* amorphous Si3N4 with 4.3 NH2 and 4.3 NH per nm², surface N atom (bonded to 3 Si; 3.6 Å below the adsorbate-free surface's top heavy atom) beside intact adsorbed BuNH2, coverage 0.86 per nm²: HSE06 ΔSCF on r2SCAN+rVV10 geometries (remark: its lab check passed, but had no case like this; one small patch, and a learned potential made the glass; the surface is metastable, as it has a lower form; a bond of the surface opens) core-level N 1s binding energy (from the vacuum level of the adsorbate-free surface, calibrated to one measured line) 401.29 eV, core-level N 1s binding-energy shift (relative to the substrate's own line) 0.22 eV
* a-InGaZnO4 (cooling rate 270 K/ps), O atom (bonded to 1 In, 1 Ga and 1 Zn at 1.84 to 2.11 Å), defect-free quenched configuration #1: r2SCAN with semicore states (remark: such values missed their lab check; a learned potential made the glass) quadrupole coupling C_Q of ¹⁷O -4.29 MHz